First-principles data

NaBi3Se5 (C2/m), neutral bismuth vacancy defect (Vac_Bi), Bi-rich; r²SCAN+rVV10; formation energy 2.77 eV
CaTiO3 (R-3), neutral O vacancy, O-rich; r²SCAN+U; formation energy 6.33 eV
Y2NS (R-3m), neutral nitrogen vacancy defect (Vac_N), N-rich; DFT (r2SCAN); formation energy 4.36 eV
Co2Ni13 (P-1), neutral nickel vacancy defect (Vac_Ni), Ni-rich; DFT (r2SCAN); formation energy 1.52 eV